Computed values

FeMn2Ni (space group P4/mmm, No. 123), copper substituting for iron (CuFe), 1 in 8
functional: r²SCAN
remark: doubtful
electronic density of states near the Fermi level (within about 0.4 eV): 0.498 states/eV per atom
spin polarization around the Fermi energy: 52.02 %
total magnetic moment per cell: 65.31 Bohr magnetons
largest on-site spin moment: 3.623 Bohr magnetons

CN6Ta5W2 (space group P3m1, No. 156)
functional: r²SCAN
cell parameter a: 2.938 Å
cell parameter along the c axis: 20.04 Å